At the r2SCAN meta-GGA level, a (101̄0)-oriented surface of Sc₃PdPt₂In₃ intermetallic in P6̄2m, #189 (top layer In, then Pt) shows a work function Φ of 4.44 eV. At the r²SCAN+rVV10 with HSE06 band edges level, I on Se's site in Ga2TeSe4 in I4/m (in the growth that favours it most) (remark: further charges may be stable) shows an E_form at the VBM (q = +1) of 0.78 eV, an E_form at the VBM (q = 0) of 2.36 eV and an E_form at the VBM (q = -1) of 4.70 eV. According to r²SCAN with HSE06 band edges, a P-on-Ge antisite defect (PGe) in chalcopyrite BeGeP₂ (remark: further charges may be stable) has a charge-state transition level (1+/0) referenced to the VBM of 1.48 eV and a charge-state transition level (1+/0) under the CBM of 0.14 eV. According to DD-RSH-CAM, a Sr vacancy (VSr) in Sr₃B₆O₁₁F₂ in P2₁, #4 (site 2a: 0.44 0.64 0.47) has a charge-state transition level (2+/1+) referenced to the VBM of 0.96 eV, a charge-state transition level (2+/1+) under the CBM of 8.86 eV, a charge-state transition level (1-/2-) referenced to the VBM of 3.14 eV and a charge-state transition level (1-/2-) under the CBM of 6.69 eV. According to r²SCAN with HSE06 band edges, Si vacancy in Cu2HgSiSe4 in Pmn21 (remark: further charges may be stable) has a ZPL energy for electron capture by the +2 charge state of 0.53 eV, a relaxation energy E_rel (electron capture, initial charge +2) of 0.31 eV, a ⟨ħω⟩ (e⁻ capture, initial q = +2) of 16 meV, a lower bound on the HR factor for electron capture at charge +2 of 19.0 and a classical electron capture barrier for charge state +2 of 0.04 eV. At the r2SCAN meta-GGA level, a Ba-on-Hf substitution (BaHf) in baddeleyite-type hafnium oxide (remark: the host may rearrange around Ba_Hf(0)) shows a charge-state transition level (0/2-) referenced to the VBM of 0.79 eV. At the HSE06 hybrid DFT level, the (10-10) surface of Ba3Co(CN)3 in P63/m (ending in N over Ba, from the bulk band edges) shows an IP of 2.00 eV. At the r2SCAN meta-GGA level, a (2 0 1̄)-oriented surface of strontium zinc ruthenium oxide Sr₂ZnRuO₆ in C2/m, #12 (top layer half a layer of Zn, then SrO₂) shows a vertical relaxation of surface zinc (negative towards the centre of the slab) of -0.61 Å. At the r²SCAN+rVV10 level, the (010) surface of C10H18Cu2N4O10 in P-1 (ending in half a plane of H over O, 2 H, half a plane of H and NO, from the bulk band edges) shows an electron affinity of 3.12 eV. According to r2SCAN meta-GGA, a small hole polaron in cadmium beryllium selenide CdBeSe₂ in Pna2₁, #33 (remark: no self-trapped carrier was found) has a trapping energy of 0.00 eV. At the r2SCAN meta-GGA level, a (0 0 1)-oriented surface of TmAu₃ intermetallic in Pmmn, #59 (top layer 2 Au, then TmAu) shows a work function Φ of 4.33 eV. At the r²SCAN+rVV10 with HSE06 band edges level, an interstitial H atom (Hᵢ) in In₃AgP₂Te₂ in P4̄m2, #115 (defect formation energy minimized over growth conditions) shows an E_form at the VBM (q = +1) of 1.17 eV and an E_form at the VBM (q = -1) of 2.31 eV. According to r²SCAN+rVV10, a (0001)-oriented surface of InHgAsSe in R3m, #160 (top layer half a layer of Hg, then Se) has a work function Φ of 5.51 eV. At the HSE06 hybrid DFT level, an interstitial Ag atom (Agᵢ) in GaN (gallium nitride) (remark: further charges may be stable) shows a charge-state transition level (1+/0) under the CBM of 0.03 eV. At the DD-RSH-CAM level, an interstitial H atom (Hᵢ) in ordered Mg₀.₂₅Cd₀.₇₅O in P4̄3m, #215 shows a charge-state transition level (1+/0) referenced to the VBM of 2.74 eV and a charge-state transition level (1+/0) under the CBM of 0.03 eV. According to r²SCAN+U, the (10-11) surface of Ba3NiNb2O9 in P-3m1 (ending in half a plane of NiO2 over BaO) has an averaged surface energy E_surf of 1.18 J m⁻², an energy of occupied surface states above the valence band maximum of 0.16 eV, an empty surface state depth below EC of 0.80 eV and an azimuthally averaged mean surface stress (tensile > 0) of -0.5 N/m.